Compound  Space group  System  Functional  Remark  Result
HgSe₄  P3₁21  temperature: 300  r²SCAN+rVV10  -  lattice contribution to the thermal conductivity at 300 K, maximized over direction (Boltzmann equation, r2SCAN functional) 0.86 W/(m K); isotopically pure average lattice thermal conductivity at 300 K (r2SCAN, BTE) 0.68 W/(m K); Γ_4ph/Γ_total of heat-carrying phonons at 300 K (r2SCAN, BTE) 10.9 %; Λ_50 at 300 K (phonon BTE, r2SCAN) 19.2 nm; lattice thermal conductivity along the a axis at 300 K from the Boltzmann transport equation with r2SCAN 0.58 W/(m K); BTE-calculated b-direction phonon thermal conductivity κ_ph at 300 K in r2SCAN 0.58 W/(m K)
BaThInP₃  Cmcm  -  r2SCAN meta-GGA  -  calculated direct band gap 1.19 eV
Ca₂SnC₆O₆N₆ (0001)  R3̄  -  r2SCAN meta-GGA  -  surface energy per unit area 0.03 J m-2
ordered Ge₀.₇₅Si₀.₂₅O₂  Cmmm  -  r²SCAN+rVV10  -  magnetization M 0.00 Bohr magnetons per atom
Pt2VO6  P2/m  temperature: 300  HSE06 hybrid DFT  without scattering by spins  largest eigenvalue of the κ_l tensor at 300 K (HSE06 + BTE) 77.76 W/(m K); orientation-averaged phonon thermal conductivity at 300 K excluding phonon-isotope scattering (BTE with the HSE06 hybrid functional) 39.18 W/(m K); κ_L along a at 300 K (HSE06, BTE) 23.26 W/(m K); HSE06 phonon thermal conductivity in the b direction at 300 K from Boltzmann transport theory 77.76 W/(m K); lattice thermal conductivity along the c axis at 300 K (BTE, HSE06) 15.64 W/(m K)
Na₆Ti₇O₁₄  R3̄  -  r2SCAN meta-GGA  -  largest atomic magnetic moment 0.56 μB; μ_0M_s 0.00 T; E(lowest non-FM order) − E(FM) -9 meV per magnetic atom
Au₂Al₇N₇  P3m1  -  r²SCAN, from the optical spectrum  -  free-carrier plasma frequency ω_p 2.33 eV
TiP  P6₃/mmc  -  DFT (PBEsol)  -  magnetization M 0.00 Bohr magnetons per atom
Fr2CsH3  Cmcm  -  r2SCAN meta-GGA  -  ρ_calc 5.15 g/cc; formation energy with respect to competing phases 27 meV/atom
Hf₇Cu₁₀ (311)  Cmce  -  r2SCAN meta-GGA  -  surface energy per unit area 2.16 J m-2
Na₂TiF₆  R3  -  r2SCAN meta-GGA  without LO-TO splitting  maximum zone-center phonon frequency (no LO-TO splitting) 612 cm⁻¹
MgGe  P4/mmm  -  r2SCAN meta-GGA  -  atomic volume 18.8 Å³/atom
Ca2Y3Se4I2  P-3m1  -  r²SCAN+rVV10  -  plasma energy (minimum over polarisation directions) 0.20 eV; second-highest principal plasma energy divided by the highest 1; solar absorptance of a flat surface 49 %; daylight transmittance at a film thickness of 200 nm 15 %; plasmonic figure of merit −ε′/ε″ at 555 nm 0.00; spectral reflectance at 555 nm 4 %
Mg₃In₂B₂  R3̄m  spin-orbit: if heavy  r2SCAN meta-GGA  -  phonon-limited electrical resistivity at 300 K in the lowest-resistivity direction 8.80 μΩ-cm; ρ_max/ρ_min over crystal directions 2.53; phonon-limited resistivity at 77 K from the Ziman formula (r2SCAN, including any spin-orbit correction) 1.97 μΩ-cm; temperature coefficient of the phonon-limited resistivity at 300 K (r2SCAN, with any spin-orbit correction) 0.377 % per K; electron transport relaxation time τ_tr at 300 K (Drude model, r2SCAN, incl. any SOC correction) 9.4 fs; r2SCAN plasma energy including any spin-orbit correction 6.88 eV
FeNi2Pt  P4/mmm  -  r2SCAN meta-GGA  -  largest atomic magnetic moment 3.36 μB; μ_0M_s 1.26 T; magnitude of the spin polarization at the Fermi level 55 %; E(lowest non-FM order) − E(FM) 88 meV per magnetic atom
CsVWO6  Cc  -  DD-r²SCANH with spin-orbit coupling  -  DD-r2SCANH minimum direct gap minus fundamental gap 0.15 eV